[rev-vdW-DF2 on r2SCAN+rVV10 geometries] non-crystalline SiO2, reaction Si-O + HCl → Si-Cl + H-O of one molecule with one Si-O bond, representative scissile bond of 1.62 Å, attacked Si center 4-fold coordinated by O, departing O 2-fold by Si with a bond angle of 140° (remark: barely checked against measurements; a learned potential made the glass; probably about 0.2 eV too low, to judge by coupled cluster on molecules; the attacked bond doesn't fully break): saddle-point energy (isolated molecule + pristine glass taken as zero) = 1.51 eV, barrier height from the molecule's lowest-energy configuration adjacent to the bond = 1.94 eV
[optB88-vdW//r2SCAN+rVV10] clean ruthenium (0001) surface, reaction AlMe3 → AlMe2* + Me* (AlMe3 = trimethylaluminium) at a full inhibitor layer of butanethiol (bound by BuSH → C4H9S* + ½ H2; 5.7 per nm²), simulation cell cross-section 1.57 nm² (remark: not checked against measurements; the inhibitors move aside, over an unknown barrier; the top may be a constrained point on the way into the layer): energy of the transition state with respect to the separated reactants = 1.54 eV
[optB88-vdW//r2SCAN+rVV10] clean molybdenum (110) surface, reaction Hf(NMe2)4 → C8H23HfN4* + H* (by C-H scission; Hf(NMe2)4 = tetrakis(dimethylamido)hafnium) at a full inhibitor layer of pyridine (bound by pyridine → C5H4N* + ½ H2; 4.6 per nm²), simulation cell cross-section 1.54 nm² (remark: not checked against measurements): energy of the transition state with respect to the separated reactants = 1.38 eV, surface reaction barrier starting from the adsorbed state = 2.26 eV, inhibitor-induced shift in transition-state energy (inhibited minus uninhibited surface, each at its best site) = 4.16 eV
[ωB97M-V//r2SCAN+rVV10] amorphous Al2O3 with 7.2 OH per nm², reaction O-H* + Ta(NMe2)5 → O-Ta(NMe2)4* + HNMe2 (Ta(NMe2)5 = pentakis(dimethylamido)tantalum), 1.11 nm² cell (remark: r2SCAN+rVV10 missed its lab check on barriers; one patch of a glass that a learned potential made; other bonds change too; the slab has a lower form): energy of the transition state with respect to the separated reactants = -1.29 eV
[rev-vdW-DF2//r2SCAN+rVV10] non-crystalline Si3N4 with 4.3 surface NH2 and 4.3 surface NH per square nanometer, reaction [C5H7O2]* + Ru(dmbd)(CO)3 → [C5H7O2]Ru(dmbd)(CO)2* + CO (Ru(dmbd)(CO)3 = tricarbonyl(2,3-dimethylbutadiene)ruthenium) at a full inhibitor layer of acetylacetone (enol) (bound by Hacac + NH2* → C5H7O2* + NH3; 3.4 per nm²), less one molecule per cell,, simulation cell cross-section 1.16 nm² (remark: not checked against measurements; an unconfirmed saddle; its edge-sharing tetrahedra may be unusually reactive; one patch of a glass that a learned potential made; the slab has a lower form): energy of the transition state with respect to the separated reactants = 1.17 eV, surface reaction barrier starting from the adsorbed state = 1.88 eV
[optB88-vdW//r2SCAN+rVV10] clean tungsten (110) surface, reaction Mo(NtBu)2(NMe2)2 → Mo(NtBu)(NMe2)2* + NtBu* (Mo(NtBu)2(NMe2)2 = bis(tert-butylimido)bis(dimethylamido)molybdenum) at a full inhibitor layer of butylphosphonic acid (bound by BuPO3H2 → PC4H10O3* + ½ H2; 5.4 per nm²), less one molecule per cell,, simulation cell cross-section 1.48 nm² (remark: not checked against measurements; a surface atom is drawn up, over an unknown barrier; the reference layer relaxed to a lower form; the top may be a constrained point on the way into the layer): energy of the transition state with respect to the separated reactants = 8.62 eV, inhibitor-induced shift in transition-state energy (inhibited minus uninhibited surface, each at its best site) = 13.12 eV
[rev-vdW-DF2//r2SCAN+rVV10] non-crystalline HfO2 with 6.7 surface OH groups per square nanometer, reaction O-H* + HfCl4 → O-HfCl3* + HCl at a full inhibitor layer of 2,2,6,6-tetramethyl-3,5-heptanedione (enol) (bound by Hthd + OH* → C11H19O2* + H2O; 1.7 per nm²), less one molecule per cell,, simulation cell cross-section 1.19 nm² (remark: not checked against measurements; an unconfirmed saddle; one patch of a glass that a learned potential made): energy of the transition state with respect to the separated reactants = -1.61 eV, surface reaction barrier starting from the adsorbed state = 0.56 eV, inhibitor-induced shift in transition-state energy (inhibited minus uninhibited surface, each at its best site) = -0.30 eV
[r2SCAN+rVV10] bare Cu(110), reaction [C4H9S]* + Hf(NMe2)4 → NMe2* + [C4H9S]Hf(NMe2)3 (Hf(NMe2)4 = tetrakis(dimethylamido)hafnium) at a full inhibitor layer of butanethiol (bound by BuSH → C4H9S* + ½ H2; 5.6 per nm²), 1.08 nm² cell (remark: not checked against measurements; a structure isn't fully relaxed; a surface atom is drawn up, over an unknown barrier; an inhibitor lifts off the surface, over an unknown barrier; includes a rearrangement of the surface; the top may be a constrained point on the way into the layer): energy of the transition state with respect to the separated reactants = 2.05 eV